DFT results

Calculations on a surface Si atom (bonded to 3 Co and 2 Si, and to Cl and Ti of the adsorbate; level with the adsorbate-free surface's top heavy atom; one of 2 alike) beside intact adsorbed TiCl4 on bare CoSi2(111), ending in a Si-Co-Si trilayer (coverage 0.91 per nm²) with r2SCAN+rVV10 (remark: at best metastable, as a reacted form is lower) yield a min. Si-Co bond distance of 2.24 Å, a longest Si-Co bond distance of 2.29 Å, a minimum Si–Si bond length of 2.56 Å, a max. Si-Si bond distance of 2.58 Å, a d(Si–Cl_ads) of 2.25 Å and a d(Si–Ti_ads) of 2.89 Å.